{"compound": "wurtzite-type AlN with lanthanum substituted on 33.3% of the cation sites", "system": "(0001) film, -3% epitaxial strain, one Al₃₂La₁₆N₄₈ SQS supercell, single-domain state", "method": "r2SCAN", "remark": "not checked against measurements", "piezoelectric tensor element e31 [C m⁻²]": -0.88, "piezoelectric tensor element e15 [C m⁻²]": -0.91, "piezoelectric stress constant e31,f of a clamped thin film [C m⁻²]": -0.90}
{"compound": "reaction of the OH⁻ anion with SiF₃–SnH₃ (model compound for SiGeSn) that cleaves the Si–Sn linkage in water", "system": "plus 3 explicit H2O, etchant conc. 1 M, proceeding associatively", "method": "r²SCAN-D4/SMD//B3LYP-D4", "remark": "this method missed its lab check; rough, as its top isn't a saddle", "Gibbs energy of activation at 25 °C taken as the largest increase from the reactants or any preceding minimum [kJ mol⁻¹]": 33.3, "log₁₀(k_TST/s⁻¹) per bond (25 °C, [etchant] = 1 M)": 7.0}